AgAs2La (Pbcm)
functional: r2SCAN
shear modulus: 41.5 GPa
Young's modulus: 105 GPa
Poisson ratio: 0.26
density: 7.15 g/cm³
hydrostatic bulk modulus: 72.3 GPa
universal anisotropy index: 0.11